compound & space group & system & method & result \\
\hline
VMnB & Fmmm & on the lattice of NbMnB & PBE & density of states within about 0.2 eV of the Fermi energy 0.937 states/eV per atom; spin polarization near the Fermi level 31.08 %; largest single-site spin moment (m_max) 1.229 μ_B \\
hexagonal AgAu2Pd & P-6m2 & - & r2SCAN & density of states within about 0.2 eV of the Fermi energy 0.370 states/eV per atom; Fermi-surface average of vF 8.680 10⁵ m/s \\